Simulation summary

Calculations on Pd occupying Al sites at the (211) twin boundary of θ-CuAl2 (Γ = 1/0.74 atoms/nm²) with r²SCAN (remark: not checked against measurements) yield a segregation energy from a substitutional site in bulk CuAl2 (negative if bound) (most stable site) of -0.69 eV.